DFT results

| compound | symmetry | case | method | remark | substitution energy [eV] |
|---|---|---|---|---|---|
| GaAu₂Sr | #194 | Cd incorporated on the Au sublattice, 1-in-16 replacement | mBEEF | doubtful: it includes the strain energy of another functional's geometry | 0.78 |